DFT results

An O atom (bonded to 2 In, 1 Ga and 1 Zn; 2.93 Å from the defect) at an O vacancy holding two H (charge 0; as two H on metals; the missing O was bonded to 2 In and 1 Zn; nearest metals In at 2.0 Å, In at 2.4 Å, Zn at 3.2 Å, Ga at 3.3 Å and Ga at 3.6 Å) in amorphous InGaZnO4 was studied in HSE06 on r2SCAN geometries (remark: such values missed their lab check; a learned potential made the glass), where its ¹⁷O quadrupole coupling C_Q (eQV_zz/h) equals 3.59 MHz.